DFT results

Task: estimate the r2SCAN result for Sc on Hf's site next to Sr on Hf's site in HfO2 in Pca21 (in its lowest form at each charge) (remark: not checked against measurements).
Answer: Ω_rel for q = -1 with E_F at the valence-band maximum 14.0 Å³, relaxation volume for q = -1, E_F at the CBM 12.2 Å³, dΔE_f/dε for (001) in-plane biaxial strain (positive in tension), q = -1, ε_F = 0 at the VBM -188 meV/% and strain sensitivity of the charged-state formation energy at the VBM, q = -1, uniaxial tensile stress along [100], signed per unit tensile strain -70 meV/%

Task: estimate the DD-r2SCAN result for a nearest-neighbor Mg_Ga–Ca_Ga pair in wurtzite gallium nitride in P63mc, No. 186 (global-minimum configuration found for each charge state) (remark: the pair may not be bound; not checked against measurements).
Answer: Ω_rel for q = -2 with E_F at the valence-band maximum 14.6 Å³, relaxation volume for q = -2, E_F at the CBM 2.6 Å³, dΔE_f/dε for (001) in-plane biaxial strain (positive in tension), q = -2, ε_F = 0 at the VBM -300 meV/%, lowest slope of formation energy vs. tensile strain among defect orientations, uniaxial stress along [100], charge -2, Fermi level at the valence band maximum -102 meV/% and maximum strain derivative of the defect formation energy over orientations, uniaxial tension along [100], charge state -2, Fermi level at the VBM -100 meV/%

Task: estimate the DD-r2SCAN result for a nearest-neighbor Cl_C–B_C pair in 4H-silicon carbide (global-minimum configuration found for each charge state) (remark: not checked against measurements).
Answer: Ω_rel at q = 0 16.6 Å³, formation energy sensitivity to equibiaxial tensile strain in the (001) plane for the defect with charge 0, ∂E_form/∂ε -475 meV/%, strain derivative of the defect formation energy for uniaxial stress along [100] (tensile strain positive), charge state 0, minimum over defect orientations -204 meV/% and strain derivative of the defect formation energy for uniaxial stress along [100] (tensile strain positive), charge state 0, maximum over defect orientations -160 meV/%

Q: What does DD-r2SCAN give for Hf on Al's site next to a vacancy of N in wurtzite AlN in P63mc (in its lowest form at each charge) (remark: not checked against measurements)?
A: The Ω_rel at q = 0 is 5.9 Å³, the formation energy sensitivity to equibiaxial tensile strain in the (001) plane for the defect with charge 0, ∂E_form/∂ε is -156 meV/%, the strain derivative of the defect formation energy for uniaxial stress along [100] (tensile strain positive), charge state 0, minimum over defect orientations is -97 meV/% and the strain derivative of the defect formation energy for uniaxial stress along [100] (tensile strain positive), charge state 0, maximum over defect orientations is -35 meV/%.